Simulation summary

1. Nb3Mn8Si (space group P3m1), neutral Mn vacancy (V_Mn) (next to 6 Mn), 36-atom simulation cell: PBEsol density of states N(E) averaged over approximately EF ± 0.4 eV 1.240 states/eV per atom, degree of spin polarisation around EF 0.49 %, M_tot per cell 0.277 μ_B, highest spin magnetic moment among all atomic sites 0.315 μ_B
2. Sc3Pd7 (space group P-1): r²SCAN density of states N(E) averaged over approximately EF ± 0.4 eV 0.320 states/eV per atom
3. In2Ga6AsP3Sb4 (space group Fmm2): PET-OMat-S (machine-learned potential) cell volume per atom 27 Å3/atom
4. InBi2Te4 (space group R-3m), two-dimensional (2D) nanosheet, 1-layer slab: HISS density of states N(E) averaged over approximately EF ± 0.2 eV 0.410 states/eV per atom
5. YbPb3 (space group Pm-3m), (111) surface, 8.3 Å slab: TM (remark: 4f levels left out) calculated bandgap energy 0.0 eV; vs measured: bulk YbPb3 (L1_2, Pm-3m): band gap = 0 eV (a metal, no gap)
6. BeHg3Te4 (space group I-42m), Au incorporated on the Hg sublattice (Au_Hg) (site 2 of 2), 1 in every 12 substituted: r²SCAN unit cell dimension a 6.301 angstrom, lattice constant c 12.63 angstrom, average distance from the impurity site to the 4 nearest atoms 2.721 angstrom, relative change in volume per atom -1.188 %
7. HfTi4C2N3 (space group R3m), S incorporated on the C sublattice (S_C) (next to 6 Ti), 1 in every 8 substituted: SevenNet-l3i5 (machine-learned potential) substitutional energy -0.6 eV
8. B2 VRu (space group Pm-3m), Lu substituting for V, 1 in 16: r²SCAN (remark: doubtful) density of states N(E) averaged over approximately EF ± 0.4 eV 1.370 states/eV per atom